the TaIr<sub>2</sub>Zn(213) surface [I4/mmm] was studied in r²SCAN, where its E<sub>vac</sub> − E<sub>F</sub> equals 4.74 eV.
The (012) surface of Sr2AgGe3 [Fmmm] was studied in r²SCAN, where its E<sub>vac</sub> − E<sub>F</sub> equals 3.43 eV.